Formula & Symmetry & Case & Method & Remark & Surface formation energy [J/m^2] \\
\hline
rutile VO2 & P42/mnm & (100) surface, 11.3 Å film & DFT-LDA & doubtful: it includes the strain energy of another functional's geometry & 1.00 \\
Li$_2$CuGe & F$\bar{4}$3m, No. 216 & (110)-oriented surface, 8.5 Å film & revPBE+D3(BJ) & doubtful: it includes the strain energy of another functional's geometry & 1.68 \\
Ni3Sn & P63/mmc & (0001) surface, 10.5 Å film & DFT-LDA & doubtful: it includes the strain energy of another functional's geometry & 1.84 \\
GaAl$_2$NAs$_2$ & Imm2, No. 44 & (100)-oriented surface, 3.8 Å film & DFT-LDA & doubtful: it includes the strain energy of another functional's geometry & 0.64 \\
B2 FeRh & - & (110)-oriented surface, 6.3 Å film & DFT (PBEsol) & - & 2.27 \\
WGeSn & C2/m & (100) surface, 8.6 Å film & PET-OMAD-S (machine-learned potential) & - & 1.15 \\
Al5PAs4 & R3m & (11-20) surface, 8.0 Å film & PET-MAD-S 1.6 (machine-learned potential) & - & 0.85 \\
TiMoCo & Ima2, No. 46 & (010)-oriented surface, 11.7 Å film & DFT (PBEsol) & - & 2.90 \\